Computed values

r²SCAN gives the (100) surface of LaNiAs2 (P4/nmm) (9.9 Å film) a surface energy of 0.95 J/m².
PET-OMat-S (machine-learned potential) gives hexagonal Ru7Rh5 (No. 187) a shear modulus (Hill average) of 133.8 GPa, a Young's modulus (Hill average) of 345.0 GPa, an elastic constant C11 of 479.6 GPa, an elastic constant C12 of 168.4 GPa, an elastic constant C13 of 161.7 GPa and an elastic constant C33 of 521.4 GPa.
GGA-PBEsol gives a (100)-oriented surface of orthorhombic tellurium dioxide (TeO2) (No. 46) (10.4 Å film) (remark: doubtful: the cells may differ in a second way, such as a distortion that only some of them made, so their differences needn't come from the stated change) an electron affinity of 4.19 eV.
r²SCAN gives monoclinic Mg6Se4TeS (No. 8) a density of 3.224 g/cm³, a mean distance to the nearest neighbour of 2.547 Å, a lattice constant a of 21.92 Å, a lattice constant b of 4.228 Å, a lattice constant c of 7.321 Å and a β of the conventional cell of 109.4 °.
r²SCAN predicts that germanium substituting for aluminum (Ge_Al) in tetragonal NbPd2Al (No. 123) (1 in 8) has a substitution energy of 1.53 eV.
r²SCAN gives a (10-10)-cut slab of Sc3Ga (about 11 Å thick, with Mg for the outermost Sc) a calculated band gap of 0.00 eV.
MACE-MPA-0 (machine-learned potential) predicts that tetragonal Ni3GeSe4 (No. 121) has a volume of 19.8 Å³ per atom.
PET-MAD-S 1.6 (machine-learned potential) gives monoclinic TiNb2C2 (No. 15) a volume of 12.8 Å³ per atom.